PrRbHP3O10 (No. 2) was studied in DFT-r2SCAN, where its volume equals 14.0 Å³/atom.
Within DFT-r2SCAN, BaAg2VSeS3 (P1) is found to have a volume of 24.4 Å³/atom.
Within DFT-r2SCAN, MgLi4TeO6 (No. 5) is found to have a volume of 9.2 Å³/atom.
Within DFT-r2SCAN, ScNiCuIn (F-43m) is found to have a volume of 15.6 Å³/atom.
AlTi2Hf (No. 63) was studied in DFT-r2SCAN, where its volume equals 17.9 Å³/atom.
ZrTi2GaC (P4/mmm) was studied in DFT-r2SCAN, where its volume equals 15.7 Å³/atom.
Within DFT-r2SCAN, IrZr5 (No. 12) is found to have a volume of 21.2 Å³/atom.
Within DFT-r2SCAN, In8Ir2Ba (No. 12) is found to have a volume of 25.2 Å³/atom.
SnSbF5 (Cc) was studied in DFT-r2SCAN, where its volume equals 17.0 Å³/atom.
Within DFT-r2SCAN, Ga4RuCoSc3 (No. 174) is found to have a volume of 16.4 Å³/atom.
Within DFT-r2SCAN, Pt3Ni (No. 44) is found to have a volume of 14.5 Å³/atom.
ScPd2Cu2 (C2/m) was studied in DFT-r2SCAN, where its volume equals 14.6 Å³/atom.
PuPoO4 (I41/amd) was studied in r2SCAN+U, where its volume equals 13.3 Å³/atom.
Within DFT-r2SCAN, ZrNb2Ru5B2 (Cmmm) is found to have a volume of 13.5 Å³/atom.
Within r2SCAN+rVV10, MnSbO2At (No. 11) is found to have a volume of 21.7 Å³/atom.
Within DFT-r2SCAN, Pt3NbLa2Ge4 (No. 115) is found to have a volume of 19.9 Å³/atom.
Within r2SCAN+U+rVV10, In2MnCl2F2 (No. 12) is found to have a volume of 21.4 Å³/atom.
AuPdMg3 (No. 63) was studied in DFT-r2SCAN, where its volume equals 17.4 Å³/atom.
Within r2SCAN+U, CoTlSbF6 (No. 143) is found to have a volume of 17.2 Å³/atom.
Within r2SCAN+rVV10, diholmium tritelluride (No. 70) is found to have a volume of 33.8 Å³/atom.
SnGaAg5 (No. 15) was studied in DFT-r2SCAN, where its volume equals 18.3 Å³/atom.
Within DFT-r2SCAN, Ga3Pt4Ge (No. 6) is found to have a volume of 16.3 Å³/atom.
Within r2SCAN+U, PuBiK2O6 (No. 225) is found to have a volume of 15.9 Å³/atom.
Within DFT-r2SCAN, Sn4Zn3CuSr2 (No. 115) is found to have a volume of 23.8 Å³/atom.